alpha-Al₂O₃ (space group R-3c), Al interstitial (Alᵢ), total magnetization (μB): 1 for q = +2, 0 for q = +1
functional: HISS
remark: one charge is never the lowest (negative U); such barriers missed their lab check, and real ones can be far lower
Marcus barrier height for electron trapping at the defect with charge +2: 0.03 eV

monoclinic ZrO₂ (space group P2₁/c), interstitial C (Cᵢ), total spin moment of 0 μB in the +4 charge state and 1 μB in the +3 charge state, with a metastable structure in the +4 charge state
functional: HISS
remark: one charge is never the lowest (negative U); other motions may carry the capture; such barriers missed their lab check, and real ones can be far lower
Marcus barrier height for electron trapping at the defect with charge +4: 0.04 eV